Calculated properties

According to DFT (PBE), alpha-scandium (under 1.5 GPa) has a minimum optical phonon frequency ω_min at the Γ point (imaginary modes negative) of 134.4 cm-1.
At the DFT (PBEsol) level, Ge2HfTiO6 (I4mm) shows a minimum optical phonon frequency ω_min at the Γ point (imaginary modes negative) of -188.9 cm-1, a mean clamped-ion dielectric constant of 6.217, an orientationally averaged refractive index in the long-wavelength limit of 2.493 and an extraordinary minus ordinary refractive index of -0.087.
At the PET-OMat-S (machine-learned potential) level, Hf₂ZrTiO₈ (P-42m) (-0.75% (001) biaxial strain) shows a minimum optical phonon frequency ω_min at the Γ point (imaginary modes negative) of 90.16 cm-1.
According to DFT (PBE), AlBN2 (P3m1) has a minimum optical phonon frequency ω_min at the Γ point (imaginary modes negative) of 304.7 cm-1 and a mean clamped-ion dielectric constant of 4.904.
According to PET-OMat-S (machine-learned potential), MnCoPd₃Ni₃ (P-4m2) has a minimum optical phonon frequency ω_min at the Γ point (imaginary modes negative) of 106.4 cm-1.
According to DFT (r2SCAN), CaCd₂As₂ (P-3m1) (-1.5% (0001) biaxial strain) has a minimum optical phonon frequency ω_min at the Γ point (imaginary modes negative) of 65.24 cm-1.
At the SevenNet-0 (machine-learned potential) level, cobalt(II) oxide (P4₂/mmc) shows a minimum optical phonon frequency ω_min at the Γ point (imaginary modes negative) of 98.24 cm-1.
According to SevenNet-l3i5 (machine-learned potential), MgAgZnSb (F-43m) has a minimum optical phonon frequency ω_min at the Γ point (imaginary modes negative) of 53.13 cm-1.
According to SevenNet-0 (machine-learned potential), AgLiBeS₂ (I-4m2) has a minimum optical phonon frequency ω_min at the Γ point (imaginary modes negative) of -76.44 cm-1.
According to MACE-MPA-0 (machine-learned potential), PtLiSi (F-43m) (+2% (001) biaxial strain) has a minimum optical phonon frequency ω_min at the Γ point (imaginary modes negative) of 227.2 cm-1.
According to DFT (r2SCAN), SiGe (I-4m2) has a minimum optical phonon frequency ω_min at the Γ point (imaginary modes negative) of 90.94 cm-1.
At the PET-OMAD-S (machine-learned potential) level, defect chalcopyrite zinc indium selenide shows a minimum optical phonon frequency ω_min at the Γ point (imaginary modes negative) of 64.82 cm-1.
According to DFT (PBEsol), CaZn₂P₂ (P-3m1) (-3% [0001] uniaxial strain) has a minimum optical phonon frequency ω_min at the Γ point (imaginary modes negative) of 93.24 cm-1.
According to r2SCAN+D3(BJ), bismuth oxybromide (Pnma) has a minimum optical phonon frequency ω_min at the Γ point (imaginary modes negative) of 36.25 cm-1.
At the PET-OMat-S (machine-learned potential) level, TaMo₃CN (Cm) shows a minimum optical phonon frequency ω_min at the Γ point (imaginary modes negative) of 117.8 cm-1.
According to DFT (PBEsol), tungsten tetraboride (Immm) (+0.75% (001) biaxial strain) has a minimum optical phonon frequency ω_min at the Γ point (imaginary modes negative) of 303.6 cm-1.
At the SevenNet-0 (machine-learned potential) level, MnCuAl4 (I422) shows a minimum optical phonon frequency ω_min at the Γ point (imaginary modes negative) of 82.00 cm-1.
At the PET-OMat-S (machine-learned potential) level, TiCo3Al2 (P-3m1) shows a minimum optical phonon frequency ω_min at the Γ point (imaginary modes negative) of 194.3 cm-1.
At the r2SCAN+rVV10 level, tantalum pentoxide (P2₁/m) (remark: doubtful: it relaxed to a cell whose proportions differ from the given one's by over 8%) shows a minimum optical phonon frequency ω_min at the Γ point (imaginary modes negative) of -109.9 cm-1.
According to DFT (PBEsol), 2H delafossite silver aluminate (biaxially strained by +1.5% in the (0001) plane, cell otherwise fixed) has a minimum optical phonon frequency ω_min at the Γ point (imaginary modes negative) of 51.25 cm-1, a mean clamped-ion dielectric constant of 5.871, an orientationally averaged refractive index in the long-wavelength limit of 2.423 and an extraordinary minus ordinary refractive index of -0.154.
According to PET-OMat-S (machine-learned potential), NaW₃O₉ (P6/mmm) has a minimum optical phonon frequency ω_min at the Γ point (imaginary modes negative) of -376.8 cm-1.
According to DFT (LDA), InGaSeTe (P-6m2) has a minimum optical phonon frequency ω_min at the Γ point (imaginary modes negative) of 19.36 cm-1.
According to PET-OMat-S+D3(BJ) (machine-learned potential), InGaS₂ (P-6m2) has a minimum optical phonon frequency ω_min at the Γ point (imaginary modes negative) of 21.91 cm-1.
At the MACE-MPA-0 (machine-learned potential) level, Sn3Ge3N8 (Imm2) shows a minimum optical phonon frequency ω_min at the Γ point (imaginary modes negative) of 105.3 cm-1.
At the DFT (LDA) level, HfZrO4 (P-4m2) (-1.5% biaxial strain in the (001) plane) shows a minimum optical phonon frequency ω_min at the Γ point (imaginary modes negative) of 132.0 cm-1.
At the DFT (PBE) level, ZrNb₅ (P2/m) shows a minimum optical phonon frequency ω_min at the Γ point (imaginary modes negative) of 57.59 cm-1.
According to DFT (PBEsol), Sc₃AlN₄ (P4/mmm) (-2.4% [110] uniaxial strain) (remark: doubtful) has a minimum optical phonon frequency ω_min at the Γ point (imaginary modes negative) of -199.6 cm-1.
At the SevenNet-l3i5 (machine-learned potential) level, In₂GaAlO₆ (P-6m2) (under 4 GPa) shows a minimum optical phonon frequency ω_min at the Γ point (imaginary modes negative) of 86.86 cm-1.
According to DFT (PBEsol), Si3CO8 (C2) has a minimum optical phonon frequency ω_min at the Γ point (imaginary modes negative) of 75.99 cm-1.
According to DFT (PBEsol), silver bifluoride (R-3m) (under 8 GPa) has a minimum optical phonon frequency ω_min at the Γ point (imaginary modes negative) of 52.11 cm-1 and a mean clamped-ion dielectric constant of 3.565.
According to GFN1-xTB (tight binding), SiSn (R-3m) (+2% (11-20) biaxial strain) has a minimum optical phonon frequency ω_min at the Γ point (imaginary modes negative) of 41.73 cm-1.
At the DFT (r2SCAN) level, MoSiC₂ (P3m1) (-1.5% [0001] uniaxial strain) shows a minimum optical phonon frequency ω_min at the Γ point (imaginary modes negative) of 166.2 cm-1.